Computed values

Nb5ZnSb2 (I4/mcm), (100) surface
functional: DFT-r2SCAN
work function: 4.2 eV

Pd3Ni(111) surface (Pm-3m)
functional: DFT-r2SCAN
work function: 4.9 eV

CoSbSe(102) surface (P2/m)
functional: DFT-r2SCAN
work function: 4.9 eV

AlB2-type TiB2 (P6/mmm), (10-12) surface
functional: DFT-r2SCAN
work function: 4.1 eV
lab value: TiB2 (P6/mmm): work function = 4.19 eV